First-principles data

Calculations on tetragonal ZrS(100) (No. 129) (8.9 Å thick layer) with DFT-r2SCAN yield an electron work function of 3.18 eV.